Relaxed structures from a DFT study of interstitial H near the interface of orthorhombic HfO2(100) on amorphous SiO2

They can include metastable forms and reference structures, such as a clean host or a free molecule. Learned potentials proposed many of the starting structures, and made any amorphous part.

A periodic cell (HHf50O174Si37, charge +1), relaxed in r2SCAN:
262
Lattice="11.2608 0 0 0.0512 11.2991 0 0 0 25.829" pbc="T T T"
O 9.636 7.957 0.003
O 11.145 10.216 0.034
O 6.699 1.06 0.156
O 2.866 5.997 0.161
O 4.931 7.626 0.208
O 9.262 1.888 0.306
O 0.331 6.743 0.326
O 7.231 8.825 0.271
O 4.845 4.112 0.439
O 2.435 10.894 0.383
Hf 2.401 1.82 0.945
Hf 9.07 4.092 0.949
Hf 1.083 4.936 0.947
Hf 3.535 9.265 1.059
Hf 11.245 8.56 1.176
Hf 4.612 5.859 1.276
Hf 6.799 10.665 1.253
Hf 10.419 0.596 1.435
Hf 5.873 2.764 1.363
Hf 8.192 7.356 1.397
O 4.22 1.562 1.788
O 10.863 3.661 1.844
O 8.751 10.682 1.755
O 6.55 6.157 1.875
O 1.846 8.394 1.886
O 7.674 3.291 2.428
O 2.02 3.368 2.444
O 5.311 10.024 2.39
O 0.944 1.067 2.456
O 9.892 7.876 2.548
O 8.859 5.561 2.573
O 4.15 7.852 2.631
O 6.459 0.986 2.745
O 3.228 5.539 2.662
O 10.996 10.166 2.672
O 0.726 6.077 2.95
O 7.48 8.601 2.996
O 3.01 10.645 3.026
O 9.764 1.591 3.13
O 5.297 3.944 3.057
Hf 4.579 0.477 3.59
Hf 0.264 2.817 3.607
Hf 7.034 5.062 3.637
Hf 2.415 7.27 3.596
Hf 9.239 9.635 3.697
Hf 5.63 8.526 3.94
Hf 7.917 1.782 4.023
Hf 3.425 4.029 4.01
Hf 10.268 6.252 4.003
Hf 1.254 10.815 3.971
O 3.486 1.929 4.47
O 10.299 4.193 4.523
O 5.795 6.462 4.476
O 1.244 8.721 4.498
O 8.068 11.02 4.534
O 0.507 1.262 5.027
O 9.531 8.051 5.043
O 5.047 10.285 5.006
O 7.268 3.53 5.066
O 2.738 5.777 5.112
O 1.669 3.51 5.219
O 8.431 5.78 5.197
O 3.921 8.022 5.23
O 10.666 10.318 5.255
O 6.176 1.258 5.362
O 4.65 4.211 5.74
O 0.163 6.481 5.731
O 6.916 8.755 5.68
O 2.447 11.016 5.725
O 9.127 1.997 5.771
Hf 0.076 8.574 6.243
Hf 2.295 1.77 6.261
Hf 9.068 4.046 6.278
Hf 4.562 6.29 6.252
Hf 6.833 10.799 6.262
Hf 10.325 0.609 6.596
Hf 1.358 5.089 6.637
Hf 8.097 7.369 6.568
Hf 3.636 9.607 6.574
Hf 5.836 2.838 6.674
O 6.405 6.178 7.106
O 1.913 8.483 7.119
O 4.105 1.7 7.19
O 10.896 3.924 7.17
O 8.633 10.785 7.182
O 0.828 1.112 7.599
O 9.869 7.911 7.629
O 5.386 10.176 7.629
O 7.619 3.391 7.724
O 3.147 5.612 7.681
O 8.759 5.64 7.816
O 4.272 7.911 7.826
O 11.004 10.15 7.806
O 1.987 3.352 7.917
O 6.461 1.149 8.064
O 0.773 6.213 8.346
O 7.51 8.514 8.314
O 5.244 3.932 8.431
O 3.062 10.734 8.367
O 9.731 1.709 8.457
Hf 2.499 7.387 8.845
Hf 4.673 0.586 8.94
Hf 0.182 2.857 8.932
Hf 6.935 5.171 8.882
Hf 9.203 9.678 8.852
Hf 1.213 10.785 9.133
Hf 10.182 6.378 9.159
Hf 5.688 8.64 9.234
Hf 3.41 4.031 9.301
Hf 7.906 1.885 9.372
O 5.69 6.555 9.669
O 1.23 8.731 9.651
O 10.285 4.314 9.822
O 3.547 1.954 9.966
O 8.231 11.176 9.968
O 0.639 1.213 10.119
O 2.732 5.809 10.239
O 9.579 8.12 10.217
O 5.164 10.392 10.239
O 10.675 10.335 10.344
O 7.262 3.675 10.413
O 8.391 5.923 10.375
O 3.877 8.155 10.488
O 1.614 3.523 10.604
O 6.187 1.398 10.857
O 7.015 8.868 10.915
O 4.637 4.287 11.041
O 11.28 6.535 11.006
O 2.323 10.85 11.108
O 9.145 2.192 11.158
Hf 4.464 6.382 11.407
Hf 0.144 8.625 11.416
Hf 2.204 1.582 11.487
Hf 9.03 4.237 11.477
Hf 6.794 10.787 11.634
Hf 10.007 0.418 11.675
Hf 1.257 5.256 11.84
Hf 8.258 7.49 11.818
Hf 5.862 3.079 12.077
O 6.381 6.318 12.141
Hf 3.391 9.459 12.219
O 1.849 8.243 12.278
O 10.839 3.981 12.502
O 0.339 1.477 12.618
O 8.458 11.12 12.615
O 3.038 5.814 12.811
O 3.629 1.145 12.896
O 9.903 8.14 12.875
O 10.979 10.283 12.907
O 8.776 5.761 12.968
O 5.221 10.423 13.047
O 4.647 7.762 13.101
O 1.926 3.304 13.244
O 7.447 3.763 13.231
Si 0.316 2.877 13.41
O 6.173 1.333 13.489
Si 6.115 7.219 13.534
O 7.297 8.275 13.481
O 4.576 3.501 13.607
O 0.824 5.88 13.75
Si 4.738 0.473 13.856
Si 10.357 9.245 14.006
Si 7.81 5.125 14.135
O 2.797 9.918 14.108
H 6.807 1.5 14.198
Si 2.305 6.149 14.297
Si 3.184 3.545 14.382
O 6.499 6.022 14.602
O 0.395 8.727 14.794
O 11.01 2.688 14.86
O 2.631 7.481 15.12
Si 1.971 8.966 15.119
O 9.225 9.578 15.112
O 2.885 4.913 15.176
O 2.836 2.358 15.439
O 4.658 0.604 15.475
O 8.699 4.941 15.463
O 0.388 0.287 15.945
Si 11.031 1.753 16.18
Si 4.022 1.825 16.395
O 9.52 7.32 16.403
O 5.019 3.116 16.519
O 9.471 1.555 16.569
Si 9.238 8.91 16.61
O 1.899 9.562 16.641
Si 9.406 5.738 16.702
O 10.801 4.985 17.037
Si 0.631 10.451 17.117
O 0.56 2.597 17.307
O 7.455 3.053 17.263
O 7.817 9.127 17.409
O 10.501 9.619 17.364
Si 6.003 3.563 17.732
Si 8.656 2.156 17.83
O 3.584 1.421 17.898
Si 11.06 3.783 18.11
O 6.071 5.137 18.127
O 8.61 5.542 18.075
O 0.961 11.267 18.475
O 8.002 0.942 18.655
O 9.693 3.079 18.674
Si 7.088 8.887 18.873
O 5.527 2.73 19.029
Si 7.321 5.783 18.982
O 5.472 9.039 19.149
O 0.691 4.288 19.328
O 7.311 7.352 19.273
Si 4.212 1.848 19.354
O 1.271 6.875 19.664
Si 8.435 0.074 19.947
O 7.809 9.913 19.895
Si 0.355 10.923 19.936
O 10.068 11.27 19.972
O 4.681 0.523 20.12
O 0.543 9.343 20.08
O 3.273 2.656 20.412
O 7.466 5.032 20.396
Si 1.166 5.412 20.356
O 3.085 8.704 20.377
Si 1.552 8.205 20.555
Si 4.694 8.76 20.571
O 2.634 5.102 20.928
O 1.005 0.459 21.109
O 5.083 4.345 21.187
O 8.002 0.877 21.254
O 5.194 7.403 21.31
Si 3.57 3.91 21.434
O 0.171 5.491 21.637
Si 4.688 0.153 21.703
Si 6.586 4.6 21.679
O 5.081 9.887 21.676
O 1.093 7.898 22.085
O 7.229 3.246 22.255
O 3.268 0.4 22.373
Si 7.243 1.651 22.412
Si 1.698 0.656 22.539
O 5.748 1.053 22.523
O 6.5 5.753 22.818
Si 0.45 6.583 22.807
Si 5.46 6.999 22.86
O 3.396 3.68 23.035
O 1.415 2.135 23.136
O 4.076 6.669 23.617
O 1.216 10.88 23.643
O 10.35 6.738 23.659
O 6.168 8.199 23.716
O 8.085 1.38 23.774
O 1.602 6.16 23.846
Si 2.531 2.839 24.12
Si 2.81 6.922 24.629
O 3.327 1.722 24.956
O 2.634 8.452 25.133
Si 10.138 6.408 25.245
Si 5.865 8.661 25.215
Si 1.132 11.055 25.229
Si 7.895 1.902 25.262
O 1.879 3.556 25.485
O 10.631 4.756 25.503
O 7.401 3.402 25.622
O 5.19 10.084 25.603
O 0.582 1.223 25.761
O 8.591 5.863 25.798

A periodic cell (HHf50O174Si37, charge +1), relaxed in r2SCAN:
262
Lattice="11.2608 0 0 0.0512 11.2991 0 0 0 25.829" pbc="T T T"
O 9.64 7.986 0.008
O 11.157 10.236 0.03
O 6.702 1.09 0.138
O 2.87 6.027 0.15
O 4.932 7.653 0.213
O 9.268 1.915 0.301
O 0.34 6.774 0.32
O 7.234 8.853 0.275
O 4.848 4.145 0.426
O 2.443 10.928 0.386
Hf 2.404 1.848 0.943
Hf 1.089 4.967 0.95
Hf 9.074 4.123 0.951
Hf 3.544 9.307 1.083
Hf 11.251 8.587 1.182
Hf 6.806 10.701 1.25
Hf 4.614 5.886 1.277
Hf 10.425 0.62 1.432
Hf 5.876 2.797 1.354
Hf 8.195 7.388 1.404
O 8.757 10.707 1.749
O 4.224 1.594 1.781
O 10.868 3.694 1.84
O 6.551 6.186 1.873
O 1.854 8.423 1.887
O 0.951 1.095 2.45
O 7.675 3.324 2.418
O 2.021 3.398 2.435
O 5.324 10.054 2.396
O 8.861 5.592 2.574
O 4.156 7.883 2.644
O 9.897 7.906 2.552
O 6.468 1.019 2.72
O 3.219 5.569 2.654
O 11.002 10.196 2.67
O 0.725 6.109 2.947
O 5.295 3.982 3.045
O 7.486 8.621 3.006
O 3.022 10.671 3.022
O 9.77 1.621 3.119
Hf 4.599 0.513 3.595
Hf 0.267 2.844 3.605
Hf 7.034 5.097 3.637
Hf 2.418 7.299 3.603
Hf 9.243 9.664 3.703
Hf 7.922 1.812 4.01
Hf 3.423 4.059 4.006
Hf 10.269 6.283 4.008
Hf 5.636 8.557 3.956
Hf 1.265 10.84 3.97
O 3.48 1.957 4.458
O 10.298 4.22 4.516
O 5.799 6.492 4.483
O 1.25 8.747 4.499
O 8.063 11.053 4.524
O 0.51 1.288 5.02
O 9.532 8.078 5.047
O 5.046 10.316 5.014
O 7.272 3.559 5.054
O 2.739 5.806 5.112
O 1.671 3.538 5.214
O 8.431 5.81 5.201
O 3.927 8.05 5.248
O 10.674 10.341 5.244
O 6.148 1.297 5.304
O 4.649 4.244 5.729
O 0.167 6.505 5.733
O 6.915 8.787 5.693
O 2.451 11.038 5.726
O 9.122 2.018 5.761
Hf 0.08 8.601 6.246
Hf 2.301 1.794 6.259
Hf 9.073 4.073 6.273
Hf 4.555 6.32 6.261
Hf 6.823 10.853 6.261
Hf 10.327 0.629 6.588
Hf 5.838 2.868 6.646
Hf 1.361 5.112 6.643
Hf 8.088 7.4 6.577
Hf 3.639 9.636 6.6
O 6.394 6.205 7.12
O 1.917 8.504 7.129
O 4.113 1.727 7.182
O 10.901 3.944 7.159
O 8.641 10.782 7.155
O 0.835 1.132 7.592
O 9.867 7.932 7.627
O 5.395 10.198 7.641
O 7.614 3.421 7.707
O 3.15 5.633 7.688
O 8.754 5.66 7.816
O 11.007 10.169 7.795
O 6.501 1.147 7.944
O 1.993 3.37 7.915
O 4.271 7.935 7.86
O 7.503 8.52 8.345
O 9.742 1.722 8.424
O 5.243 3.935 8.429
O 0.773 6.23 8.352
O 3.07 10.766 8.377
Hf 9.193 9.706 8.847
Hf 4.722 0.631 8.93
Hf 0.194 2.861 8.916
Hf 6.925 5.195 8.884
Hf 2.504 7.395 8.863
Hf 10.173 6.41 9.149
Hf 1.218 10.789 9.126
Hf 7.9 1.906 9.313
Hf 3.416 4.028 9.325
Hf 5.683 8.666 9.28
O 1.22 8.731 9.647
O 5.699 6.567 9.724
O 10.28 4.327 9.79
O 8.214 11.199 9.932
O 3.512 1.945 9.97
O 0.619 1.217 10.114
O 9.561 8.142 10.216
O 5.143 10.427 10.237
O 2.737 5.817 10.255
O 10.665 10.34 10.326
O 7.274 3.695 10.396
O 8.378 5.953 10.372
O 6.15 1.449 10.599
O 1.593 3.536 10.608
O 3.885 8.159 10.552
O 11.257 6.538 11.003
O 6.954 8.896 10.982
O 9.123 2.194 11.125
O 4.628 4.276 11.052
O 2.256 10.813 11.111
Hf 9.043 4.245 11.414
Hf 4.467 6.368 11.45
Hf 0.135 8.635 11.407
Hf 2.178 1.554 11.489
Hf 9.975 0.412 11.648
Hf 6.716 10.924 11.642
Hf 1.244 5.266 11.826
Hf 8.216 7.537 11.806
Hf 5.892 3.023 12.066
O 6.389 6.247 12.237
O 1.817 8.2 12.29
Hf 3.341 9.474 12.266
O 10.823 3.982 12.48
O 0.292 1.471 12.643
O 8.459 11.034 12.551
O 3.004 5.801 12.823
O 3.486 1.021 12.929
O 8.825 5.769 12.946
O 9.87 8.163 12.857
O 10.993 10.288 12.893
O 6.098 1.251 13.107
O 5.169 10.341 13.052
O 1.909 3.282 13.246
O 7.485 3.743 13.221
O 4.639 7.681 13.201
Si 0.3 2.885 13.386
O 7.312 8.223 13.548
O 4.565 3.428 13.58
Si 6.121 7.189 13.605
Si 4.792 0.5 13.752
O 0.792 5.817 13.778
Si 7.795 5.131 14.01
Si 10.318 9.274 13.974
O 2.717 9.853 14.143
Si 2.274 6.113 14.312
Si 3.181 3.507 14.366
O 6.604 5.996 14.703
O 0.306 8.713 14.819
O 10.94 2.8 14.853
Si 1.886 8.924 15.149
O 9.177 9.646 15.068
H 9.608 4.26 15.161
O 2.9 4.88 15.167
O 2.53 7.432 15.185
O 4.753 0.665 15.381
O 2.839 2.337 15.444
O 8.891 4.902 15.38
O 0.362 0.348 15.917
Si 11.022 1.813 16.163
Si 4.08 1.815 16.34
O 9.458 7.394 16.373
O 5.025 3.149 16.496
O 9.468 1.645 16.567
Si 9.168 9.012 16.566
O 1.806 9.562 16.661
Si 9.45 5.86 16.773
O 10.81 5.067 17.073
Si 0.574 10.507 17.1
O 0.562 2.675 17.271
O 7.471 3.148 17.269
O 10.417 9.708 17.343
O 7.746 9.188 17.363
Si 5.987 3.603 17.71
Si 8.649 2.222 17.835
O 3.656 1.397 17.854
O 8.531 5.572 18.014
Si 11.078 3.823 18.13
O 6.016 5.181 18.115
O 0.837 0.051 18.448
O 8.015 1 18.654
O 9.7 3.144 18.675
Si 7.043 8.944 18.841
O 5.548 2.757 19.008
Si 7.256 5.834 18.964
O 5.436 9.079 19.148
O 7.295 7.405 19.218
Si 4.237 1.86 19.319
O 0.711 4.326 19.336
O 1.286 6.906 19.664
Si 8.419 0.112 19.943
O 7.784 9.958 19.854
Si 0.339 10.96 19.922
O 0.557 9.379 20.003
O 10.048 11.282 20.006
O 4.712 0.556 20.117
O 3.283 2.682 20.36
O 7.45 5.091 20.372
Si 1.188 5.451 20.369
O 3.078 8.745 20.412
Si 1.542 8.249 20.546
Si 4.687 8.804 20.588
O 2.656 5.127 20.92
O 1.003 0.475 21.1
O 7.969 0.903 21.246
O 5.093 4.354 21.173
O 5.206 7.447 21.31
Si 3.579 3.916 21.412
O 0.185 5.53 21.638
Si 4.694 0.201 21.704
Si 6.588 4.636 21.668
O 5.091 9.933 21.684
O 1.033 7.963 22.062
O 7.258 3.29 22.227
O 3.264 0.444 22.348
Si 7.24 1.696 22.412
Si 1.694 0.683 22.534
O 5.739 1.115 22.53
O 6.5 5.785 22.805
Si 0.439 6.636 22.806
Si 5.465 7.036 22.863
O 3.395 3.683 23.01
O 1.403 2.162 23.124
O 4.08 6.706 23.613
O 1.229 10.904 23.64
O 10.34 6.767 23.659
O 6.175 8.23 23.722
O 8.093 1.424 23.763
O 1.609 6.231 23.825
Si 2.524 2.862 24.111
Si 2.818 6.969 24.633
O 3.318 1.744 24.942
O 2.645 8.496 25.137
Si 10.139 6.438 25.249
Si 5.867 8.689 25.224
Si 1.143 11.079 25.229
Si 7.902 1.935 25.257
O 1.881 3.589 25.472
O 10.635 4.788 25.501
O 7.408 3.434 25.614
O 5.194 10.114 25.607
O 0.586 1.248 25.753
O 8.594 5.893 25.8

A periodic cell (HHf50O174Si37, charge +1), relaxed in r2SCAN:
262
Lattice="11.2608 0 0 0.0512 11.2991 0 0 0 25.829" pbc="T T T"
O 9.64 7.97 0.003
O 11.157 10.223 0.031
O 6.703 1.073 0.139
O 2.865 6.01 0.161
O 4.927 7.642 0.212
O 9.269 1.895 0.298
O 0.332 6.751 0.325
O 7.232 8.833 0.272
O 4.85 4.127 0.429
O 2.446 10.911 0.386
Hf 2.411 1.831 0.937
Hf 9.076 4.102 0.943
Hf 1.085 4.943 0.938
Hf 3.543 9.285 1.076
Hf 11.254 8.57 1.175
Hf 6.808 10.683 1.244
Hf 4.616 5.871 1.271
Hf 10.43 0.603 1.427
Hf 5.881 2.779 1.35
Hf 8.199 7.37 1.399
O 8.759 10.687 1.749
O 4.23 1.576 1.782
O 10.869 3.672 1.837
O 6.553 6.169 1.871
O 1.853 8.407 1.892
O 0.956 1.078 2.447
O 7.681 3.306 2.416
O 2.027 3.383 2.433
O 5.331 10.038 2.398
O 9.902 7.888 2.549
O 8.865 5.574 2.573
O 4.159 7.87 2.642
O 6.476 1 2.721
O 3.24 5.554 2.664
O 11.005 10.178 2.668
O 5.305 3.955 3.05
O 0.734 6.087 2.95
O 7.492 8.601 3.007
O 3.028 10.654 3.022
O 9.775 1.602 3.118
Hf 4.604 0.495 3.59
Hf 0.275 2.826 3.599
Hf 7.038 5.08 3.631
Hf 2.423 7.281 3.6
Hf 9.247 9.645 3.697
Hf 7.929 1.796 4.004
Hf 3.431 4.04 4.005
Hf 10.276 6.263 4.002
Hf 5.641 8.541 3.951
Hf 1.27 10.822 3.965
O 3.487 1.939 4.458
O 10.305 4.201 4.514
O 5.805 6.476 4.48
O 1.255 8.728 4.502
O 8.074 11.036 4.527
O 0.515 1.269 5.012
O 9.539 8.061 5.046
O 5.054 10.3 5.015
O 7.28 3.543 5.052
O 2.744 5.789 5.113
O 1.676 3.52 5.213
O 8.438 5.793 5.202
O 3.931 8.034 5.244
O 10.678 10.322 5.244
O 6.157 1.279 5.304
O 4.659 4.228 5.729
O 0.171 6.487 5.734
O 6.922 8.77 5.695
O 2.459 11.021 5.721
O 9.127 2.003 5.761
Hf 0.08 8.582 6.243
Hf 2.307 1.775 6.253
Hf 9.079 4.058 6.267
Hf 4.568 6.305 6.253
Hf 6.835 10.836 6.258
Hf 10.328 0.609 6.58
Hf 5.853 2.851 6.637
Hf 1.368 5.094 6.637
Hf 8.098 7.384 6.575
Hf 3.651 9.623 6.592
O 6.408 6.186 7.112
O 1.919 8.497 7.132
O 4.122 1.719 7.183
O 10.903 3.932 7.159
O 8.646 10.761 7.164
O 0.833 1.111 7.572
O 9.873 7.915 7.636
O 5.408 10.184 7.644
O 7.624 3.412 7.707
O 3.159 5.615 7.68
O 8.768 5.647 7.824
O 4.277 7.924 7.846
O 11.007 10.15 7.797
O 6.515 1.136 7.947
O 1.993 3.351 7.907
O 7.512 8.5 8.349
O 9.743 1.713 8.425
O 5.263 3.919 8.422
O 0.777 6.213 8.354
O 3.08 10.754 8.369
Hf 2.507 7.384 8.843
Hf 4.737 0.616 8.926
Hf 0.18 2.846 8.904
Hf 6.944 5.184 8.882
Hf 9.2 9.688 8.856
Hf 1.225 10.769 9.107
Hf 10.18 6.391 9.164
Hf 7.904 1.905 9.325
Hf 3.444 3.995 9.288
Hf 5.692 8.654 9.273
O 5.677 6.548 9.685
O 1.226 8.71 9.656
O 10.304 4.32 9.827
O 3.527 1.932 9.956
O 8.244 11.2 9.951
O 0.648 1.198 10.076
O 2.724 5.781 10.229
O 9.585 8.127 10.236
O 5.138 10.409 10.242
O 10.679 10.335 10.332
O 7.279 3.691 10.396
O 8.391 5.944 10.383
O 3.871 8.134 10.531
O 6.163 1.435 10.6
O 1.602 3.506 10.579
O 4.621 4.267 11.045
O 11.288 6.519 11.036
O 6.974 8.897 10.966
O 9.127 2.196 11.146
O 2.273 10.791 11.104
Hf 4.474 6.349 11.41
Hf 0.145 8.642 11.413
Hf 2.189 1.516 11.469
Hf 9.018 4.253 11.473
Hf 9.954 0.403 11.647
Hf 6.716 10.914 11.645
Hf 1.27 5.18 11.717
Hf 8.222 7.527 11.83
Hf 5.905 3.026 12.085
O 6.384 6.311 12.144
O 1.814 8.212 12.325
Hf 3.36 9.452 12.258
O 10.847 4.016 12.509
O 0.314 1.485 12.577
O 8.454 11.013 12.564
O 2.924 5.808 12.793
O 3.486 1.046 12.929
O 9.912 8.126 12.895
O 10.983 10.293 12.909
O 8.793 5.774 12.98
O 6.093 1.25 13.11
O 5.16 10.345 13.053
O 1.896 3.348 13.247
O 7.483 3.766 13.197
O 4.605 7.651 13.173
Si 0.3 2.866 13.386
O 7.288 8.218 13.543
O 4.56 3.453 13.569
Si 6.105 7.166 13.566
Si 4.784 0.505 13.757
O 0.796 5.925 13.883
Si 10.332 9.272 13.999
Si 7.826 5.104 14.132
H 0.098 6.556 14.107
O 2.733 9.889 14.135
Si 2.386 6.178 14.319
Si 3.182 3.517 14.359
O 6.486 5.947 14.608
O 11 2.689 14.838
O 0.351 8.664 14.791
O 2.919 4.911 15.146
O 9.209 9.603 15.108
O 2.603 7.483 15.19
Si 1.919 8.967 15.154
O 4.74 0.68 15.381
O 2.84 2.362 15.44
O 8.724 4.948 15.461
O 0.364 0.293 15.941
Si 11.019 1.767 16.168
Si 4.077 1.835 16.346
O 9.508 7.333 16.382
O 5.015 3.169 16.506
O 9.466 1.577 16.562
Si 9.201 8.925 16.602
Si 9.39 5.754 16.715
O 1.825 9.553 16.671
O 10.798 5.019 17.043
Si 0.577 10.476 17.134
O 0.557 2.625 17.279
O 7.462 3.103 17.263
O 7.778 9.116 17.395
O 10.447 9.643 17.372
Si 6.003 3.598 17.718
Si 8.647 2.182 17.816
O 3.649 1.399 17.85
Si 11.058 3.799 18.101
O 6.062 5.171 18.131
O 8.601 5.574 18.088
O 0.852 0.011 18.479
O 8.001 0.963 18.638
O 9.694 3.097 18.663
Si 7.056 8.899 18.867
O 5.54 2.752 19.011
Si 7.308 5.806 18.996
O 5.44 9.037 19.139
Si 4.235 1.852 19.318
O 0.69 4.296 19.322
O 7.301 7.374 19.294
O 1.26 6.882 19.66
Si 8.405 0.095 19.936
O 7.765 9.942 19.875
Si 0.323 10.934 19.944
O 0.535 9.354 20.049
O 10.034 11.258 20.005
O 4.707 0.541 20.11
O 3.278 2.663 20.365
O 7.463 5.047 20.405
Si 1.163 5.419 20.352
O 3.067 8.714 20.382
Si 1.534 8.216 20.546
Si 4.675 8.77 20.571
O 2.634 5.106 20.911
O 0.98 0.462 21.115
O 7.965 0.91 21.232
O 5.08 4.351 21.173
O 5.179 7.417 21.312
Si 3.568 3.906 21.405
O 0.174 5.497 21.637
Si 4.686 0.171 21.692
Si 6.575 4.614 21.683
O 5.068 9.901 21.668
O 1.062 7.918 22.073
O 3.259 0.425 22.341
O 7.215 3.264 22.271
Si 7.228 1.668 22.413
Si 1.69 0.664 22.535
O 5.737 1.063 22.534
O 6.483 5.766 22.82
Si 0.441 6.598 22.803
Si 5.449 7.016 22.862
O 3.389 3.673 23.006
O 1.402 2.141 23.134
O 4.067 6.69 23.623
O 1.233 10.882 23.643
O 10.342 6.747 23.656
O 6.162 8.216 23.717
O 8.091 1.389 23.761
O 1.597 6.188 23.842
Si 2.529 2.845 24.106
Si 2.804 6.945 24.635
O 3.327 1.731 24.942
O 2.627 8.472 25.146
Si 7.904 1.913 25.25
Si 10.138 6.419 25.243
Si 5.864 8.674 25.218
Si 1.145 11.062 25.227
O 1.885 3.569 25.471
O 10.634 4.766 25.495
O 7.412 3.413 25.611
O 5.193 10.098 25.608
O 0.59 1.231 25.753
O 8.595 5.875 25.8
